{"formula": "θ-CuAl2 (101)[010] STGB containing S substituted for Cu", "case": "1.08 solute atoms/nm²", "xc": "RPBE", "remark": "not checked against measurements; a lower structure of the clean boundary exists", "segregation energy from the same sort of site in bulk CuAl2 (negative if bound) (most stable site) [eV]": -0.76}